{"formula": "CsCl-type YAu", "xc": "r2SCAN with the RPA's correction", "average E_f of a set of vacancies after RPA correction [eV]": 1.44}
{"formula": "CrB-type tungsten monoboride", "xc": "r2SCAN with the RPA's correction", "average E_f of a set of vacancies after RPA correction [eV]": 0.47}